DFT results

According to r²SCAN, Fe2IrPd2Pt2 in C2/m has a field gradient Vzz (Ir) of -2.76 ×10²¹ V/m², a field gradient's asymmetry (Ir) of 0.65, a quadrupole coupling size (Ir) of 54.4 MHz and a highest NQR line (Ir) of 29.0 MHz.